AlMe3 adsorbed on bare rutile SnO2(110) (coverage 0.78 per nm², reacted: split into AlCH3 (on O) and C2H6 (unbound), 2 Al-C bonds opened and 1 C-C bond formed) was studied in rev-vdW-DF2//r2SCAN+rVV10 (remark: not checked against measurements; electrons probably enter the slab's conduction band, so it's sensitive to the cell and method; depends on the slab's thickness; counts from the monomer, though the vapour can be largely dimers; other products may be lower), where its reactive adsorption energy from the gas (negative if exothermic) equals -4.29 eV.
Within CCSD(T)//ωB97X-D3(BJ), the gas-phase dissociative electron attachment e⁻ + AlCl3(SMe2) → AlCl2(SMe2)⁻ (as loosely held pieces) + Cl (remark: not checked against measurements) is found to have a 0 K thermochemical limit for the reaction of 3.53 eV.
the gas-phase reaction WF6 + SiH3OSiOSiH3 → W(SiF(OSiH3)2)F5 (second reactant: a molecular model of a twofold Si, which is a silylene; surface modeled: silica) was studied in PBE0-D3(BJ)//ωB97X-D3(BJ) (remark: not checked against measurements), where its H(TS) − H(separated reactants) at 298 K on the singlet (S = 0) surface equals -4.8 kJ/mol.
An O atom (bonded to 1 In, 1 Ga and 1 Zn; 3.85 Å from the defect) at interstitial H (charge +1; as a hydroxyl; nearest metals Ga at 2.3 Å, In at 2.5 Å, Ga at 2.5 Å, Zn at 2.6 Å and Ga at 2.7 Å) in amorphous phase of InGaZnO₄ (270 K/ps quench) was studied in LAK on r2SCAN geometries (remark: such values missed their lab check; a learned potential made the glass), where its C_Q(¹⁷O) equals 5.80 MHz.
Within scalar-relativistic r2SCAN, a pair of neutral Xe and Ta atoms in vacuum (lowest electronic state found, relative to the separate atoms) (remark: not checked against measurements) is found to have an interatomic potential energy U(r) at r = 0.4 Å of 8455.9 eV, an interatomic potential energy U(r) at r = 0.45 Å of 5840.9 eV, an interatomic potential energy U(r) at r = 0.5 Å of 4171.2 eV, an interatomic potential energy U(r) at r = 0.6 Å of 2286.3 eV, an interatomic potential energy U(r) at r = 0.7 Å of 1311.0 eV and an interatomic potential energy U(r) at r = 0.8 Å of 779.4 eV.
Ru4 cluster on Cu(111) (lowest form found, unreacted with the surface) was studied in RPBE (remark: the same calculation in r2SCAN+rVV10 missed its lab check; its magnetic state differs between methods), where its −E_form per atom of the adsorbed cluster, relative to isolated adatoms (positive = stable) equals 1.48 eV, its reaction energy for cluster(N) → cluster(N−1) + isolated adatom, all adsorbed equals 2.41 eV, its formation energy per atom relative to the bulk metal equals 1.76 eV, its energy released per atom on forming the adsorbed cluster from free gas-phase atoms (positive if exothermic) equals 4.21 eV and its energy cost of dividing into two surface-bound clusters with 2 and 2 atoms equals 2.59 eV.
Within DFT (r2SCAN), wurtzite AlN with La on 33.3% of the cation sites ((0001) film at -2% biaxial strain, one quasi-random Al32La16N48 cell) (remark: not checked against measurements) is found to have a stiffened longitudinal acoustic velocity along c of 6.95 km s⁻¹.
The reaction O-H* + Mo(PhEt)2 → O-Mo(PhEt)(PhEt·H)* (Mo(PhEt)2 = bis(ethylbenzene)molybdenum) at a full inhibitor layer of (dimethylamino)trimethylsilane (bound by SiMe3(NMe2) + H* → SiC3H9* + C2H7N; 2.8 per nm²) on OH-terminated amorphous SiO₂ (4.1 OH nm⁻²) (1.45 nm² cell, gas at 10 Pa) was studied in transition-state theory on rev-vdW-DF2//r2SCAN+rVV10 (remark: not checked against measurements; a spectator ligand has slipped on or left its metal; an unconfirmed saddle; one patch of a glass that a learned potential made; the slab has a lower form; with estimated vibrations), where its Ea(from adsorbed state, 250 °C) in the Arrhenius rate law equals 3.64 eV, its log10 of the surface reaction rate constant relative to the adsorbed state, k in s⁻¹, T = 250 °C equals -22.3, its log kb (base 10, backward reaction, s⁻¹) at 250 °C equals 10.7 and its log10 of the forward turnover frequency in s⁻¹ at 250 °C, neglecting the reverse reaction equals -31.8.